First-principles data

Calculations on NiRuCl6 (space group R3) with r2SCAN+U+rVV10 yield a bulk modulus of 22 GPa.
With r2SCAN+U, we obtain for CoLiMg2Mn2O8 (space group #96) a bulk modulus of 160 GPa.
With r2SCAN+U, we obtain for Al2O6W (space group #60) a bulk modulus of 183 GPa.
Calculations on Al2CuN4P (space group #31) with DFT-r2SCAN yield a bulk modulus of 213 GPa.